{"compound": "SiC", "space_group": "F-43m, #216", "system": "(111) CTB, rotation twin, +3% strain along the plane normal (tension positive), mechanical work at that constant stress taken into account", "method": "LDA on r2SCAN geometries", "remark": "not checked against measurements", "planar fault energy [mJ/m²]": -24.2}